Q: What does r²SCAN on HSE06 geometries give for C_i in baddeleyite (zirconium dioxide) (charge +1, spin 1/2, about C1 symmetry, nucleus: Zr with 7 O at 2.07 to 2.37 Å and 1 C at 2.34 Å, 2.34 Å from the atom with the most spin) (remark: this charge is never the stable one)?
A: The quadrupole coupling eQVzz/h of ⁹¹Zr is 17.1 MHz and the net spin on the atom (in its Voronoi cell) is -0.009 electrons.